rock salt magnesia, H_i defect, charge 0, spin 1/2, about Td symmetry, nucleus: Mg with 6 O at 2.06 to 2.11 Å, 3.51 Å from the atom with the most spin, mean of 12 alike | PBEsol on HSE06 geometries (remark: this charge is never the stable one; the isotropic part lacks core polarization) | isotropic hyperfine constant a(²⁵Mg): -1.17 MHz | dipolar hyperfine constant b(²⁵Mg) with A∥ = a + 2b: -0.16 MHz
4H-silicon carbide, Mg_Si defect, 4H polytype, charge +1, spin 3/2, on the quasi-cubic site of Si, about C3v symmetry, nucleus: Mg with 4 C at 2.11 to 2.16 Å, part of the defect, 2.11 Å from the atom with the most spin | HSE06 (remark: the isotropic part lacks core polarization) | isotropic hyperfine constant a(²⁵Mg): 11.5 MHz | dipolar hyperfine constant b(²⁵Mg) with A∥ = a + 2b: 0.07 MHz
alpha-quartz SiO2 in P3221, Mg on Si's site next to N on O's site, charge 0, spin 1/2, about C1 symmetry, nucleus: Mg with 3 O at 1.84 to 2.30 Å and 1 N at 2.10 Å, part of the defect, 2.1 Å from the atom with the most spin | PBEsol on HSE06 geometries (remark: the isotropic part lacks core polarization) | isotropic hyperfine constant a(²⁵Mg): 2.49 MHz | dipolar hyperfine constant b(²⁵Mg) with A∥ = a + 2b: -0.33 MHz